Simulation summary

Q: What does HSE06 give for a C vacancy near the interface of SiO2 on 4H-SiC(1-100) (interface 1, 5.6 Å deep in SiC (4H polytype), site with Si coordination number 4) (remark: one site in one model; shallow levels aren't counted)?
A: The equilibrium defect charge at E_F − E_V = 0, referenced to the 4H-SiC valence band is 2 e and the stable charge state for E_F at the 4H-SiC conduction band minimum is -4 e.